{"compound": "hydroxylated monoclinic HfO2(001), with 7.6 bridging OH per nm²", "system": "surface Hf atom (bonded to 6 O, and to F of the adsorbate; 1.1 Å below the adsorbate-free surface's top heavy atom) beside intact adsorbed MoF6, coverage 0.95 per nm²", "method": "r2SCAN ΔSCF on r2SCAN+rVV10 geometries", "remark": "its lab check passed, but had no case like this; at best metastable, as a reacted form is lower; less sure for a transition metal in a compound", "Hf 4f7/2 core-level shift with respect to the substrate line [eV]": 0.46, "Hf 4f7/2 core-level shift excluding final-state screening, relative to the same line of the substrate [eV]": 0.27, "screening component of the substrate-referenced hafnium 4f7/2 binding-energy shift [eV]": 0.19}